Simulation summary

| crystal | functional | remark | ideal work of separation [J/m2] |
|---|---|---|---|
| HfIr3(111) (Pm-3m)/KLaTe2(01-12) (R-3m) stack, coincidence cell 2 | r2SCAN+rVV10 | this method failed a lab check: work of separation | 1.81 |